Computed values

ωB97X-D3(BJ) predicts that the transition structure for formation of SiHCl(CH3)2 and GeH3CH3 via gas-phase ligand exchange of SiCl(CH3)3 with GeH4 (reaction path with spin multiplicity 1) has a forming Ge–C bond length of 2.18 Å and a Mayer bond order of the forming Ge-C bond of 0.53.